Calculated properties

kalininite (ZnCr2S4), (110) slab, terminated by half a plane of S, with half a plane of Cr, half a plane of S and ZnCrS2 beneath
functional: r²SCAN
magnetic moment within the atomic spheres of the uppermost Cr atoms: 2.68 μ_B

EuSi6 in Cmcm, (110) surface, ending in 2 Si over Eu
functional: r²SCAN
magnetic moment within the atomic spheres of the uppermost Eu atoms: 6.87 μ_B

CaFe2P2 in I4/mmm, (001) slab, terminated by half a plane of Ca, with P beneath
functional: r²SCAN
magnetic moment within the atomic spheres of the uppermost Fe atoms: 2.35 μ_B

Rh2VSn in I4/mmm, (112) surface, ending in Rh2VSn over Rh2VSn
functional: r²SCAN
magnetic moment within the atomic spheres of the uppermost V atoms: 1.92 μ_B

Co4Ga3Al in P4/mmm, (110) surface, ending in Co4Ga3Al over Co4Ga3Al
functional: r²SCAN
magnetic moment within the atomic spheres of the uppermost Co atoms: 1.32 μ_B

KIrF6 in R-3, (01-12) slab, F-terminated, with F beneath
functional: r²SCAN
magnetic moment within the atomic spheres of the uppermost Ir atoms: 0.88 μ_B

hexagonal Laves phase HfFe2, (10-11) slab, terminated by half a plane of Fe, with 2 Fe beneath
functional: r²SCAN
magnetic moment within the atomic spheres of the uppermost Fe atoms: 2.92 μ_B
magnetic moment within the atomic spheres of the uppermost Hf atoms: 0.54 μ_B

ilmenite-type NiTiO3, (01-12) slab, O-terminated, with O and NiTi beneath
functional: r²SCAN+U
magnetic moment within the atomic spheres of the uppermost Ni atoms: 1.65 μ_B

UAu2In in Fm-3m, (110) surface, ending in UAu2In over UAu2In
functional: r²SCAN
magnetic moment within the atomic spheres of the uppermost U atoms: 2.67 μ_B

CuWO4 in P-1, (221) slab, terminated by half a plane of O, with half a plane of O and CuO beneath
functional: r²SCAN
magnetic moment within the atomic spheres of the uppermost Cu atoms: 0.61 μ_B

VSiF6 in R-3, (11-20) surface, ending in F over F and F
functional: r²SCAN+U
magnetic moment within the atomic spheres of the uppermost V atoms: 2.25 μ_B

Sr2YbTaO6 in P21/c, (010) slab, O-terminated, with O and SrO beneath
functional: r²SCAN
magnetic moment within the atomic spheres of the uppermost Yb atoms: 0.86 μ_B

NiPd3 in P4/mmm, (100) surface, ending in half a plane of Pd over NiPd
functional: r²SCAN
magnetic moment within the atomic spheres of the uppermost Pd atoms: 0.32 μ_B
magnetic moment within the atomic spheres of the uppermost Ni atoms: 1.18 μ_B

Fe3Ge4 in C2/m, (20-1) slab, Ge-terminated, with Ge and Fe beneath
functional: r²SCAN
magnetic moment within the atomic spheres of the uppermost Fe atoms: 2.61 μ_B

Cr3SnN in P-4m2, (110) slab, terminated by half a plane of Cr, with CrSnN beneath
functional: r²SCAN
magnetic moment within the atomic spheres of the uppermost Cr atoms: 3.00 μ_B

Ca2ScMoO6 in P21/c, (010) slab, O-terminated, with O and Ca beneath
functional: r²SCAN+U
magnetic moment within the atomic spheres of the uppermost Mo atoms: 0.44 μ_B

Mg3VO4 in Cmmm, (241) slab, Mg3VO4-terminated, with Mg3VO4 beneath
functional: r²SCAN+U
magnetic moment within the atomic spheres of the uppermost V atoms: 2.35 μ_B

L12 MnNi3 in Pm-3m, (111) surface, ending in MnNi3 over MnNi3
functional: r²SCAN
magnetic moment within the atomic spheres of the uppermost Mn atoms: 3.81 μ_B
magnetic moment within the atomic spheres of the uppermost Ni atoms: 0.75 μ_B

Ni2Pd5 in I4/mmm, (107) slab, NiPd2-terminated, with Pd beneath
functional: r²SCAN
magnetic moment within the atomic spheres of the uppermost Ni atoms: 1.11 μ_B
magnetic moment within the atomic spheres of the uppermost Pd atoms: 0.30 μ_B

L12 FePd3 in Pm-3m, (111) slab, FePd3-terminated, with FePd3 beneath
functional: r²SCAN
magnetic moment within the atomic spheres of the uppermost Fe atoms: 3.55 μ_B
magnetic moment within the atomic spheres of the uppermost Pd atoms: 0.31 μ_B

low-temperature phase MnBi in P63/mmc, (10-10) slab, Bi-terminated, with 2 Mn beneath
functional: r²SCAN
magnetic moment within the atomic spheres of the uppermost Mn atoms: 4.20 μ_B

V3Cr2Ga in P4/mmm, (100) surface, ending in half a plane of V over Cr2Ga
functional: r²SCAN
magnetic moment within the atomic spheres of the uppermost V atoms: 2.04 μ_B

Gd3Ir in Pnma, (001) slab, Ir-terminated, with Gd beneath
functional: r²SCAN
magnetic moment within the atomic spheres of the uppermost Gd atoms: 7.32 μ_B

Y2Co2Cu in Immm, (001) surface, ending in Y over Co2Cu
functional: r²SCAN
magnetic moment within the atomic spheres of the uppermost Co atoms: 1.55 μ_B

TaMn2B4 in Immm, (112) slab, B-terminated, with MnB beneath
functional: r²SCAN
magnetic moment within the atomic spheres of the uppermost Mn atoms: 3.00 μ_B

ZrVF6 in Fm-3m, (100) slab, terminated by half a plane of F, with ZrVF4, 2 F and ZrVF4 beneath
functional: r²SCAN+U
magnetic moment within the atomic spheres of the uppermost V atoms: 2.22 μ_B

FeIr2 in Cmcm, (001) surface, ending in FeIr2 over FeIr2
functional: r²SCAN
magnetic moment within the atomic spheres of the uppermost Fe atoms: 3.27 μ_B

CaMnSb2 in P4/nmm, (101) slab, Sb-terminated, with MnSb beneath
functional: r²SCAN+rVV10
magnetic moment within the atomic spheres of the uppermost Mn atoms: 4.13 μ_B

C4H14MnN8O6 in P-1, (111) surface, ending in H (out of CH3N) over O, half a plane of H, half a plane of H, half a plane of H, O, N, CH2N (out of CH3N) and CH
functional: r²SCAN+rVV10
magnetic moment within the atomic spheres of the uppermost Mn atoms: 4.17 μ_B

Fe3Ir in P4/mmm, (001) slab, terminated by half a plane of Fe, with FeIr beneath
functional: r²SCAN
magnetic moment within the atomic spheres of the uppermost Fe atoms: 3.25 μ_B
magnetic moment within the atomic spheres of the uppermost Ir atoms: 0.85 μ_B

Lu2CoAl3 in P63/mmc, (10-10) surface, ending in Lu2Al over 2 Al
functional: r²SCAN
magnetic moment within the atomic spheres of the uppermost Co atoms: 0.82 μ_B

face-centered cubic Co, (110) slab, terminated by half a plane of Co, with Co beneath
functional: r²SCAN
magnetic moment within the atomic spheres of the uppermost Co atoms: 2.04 μ_B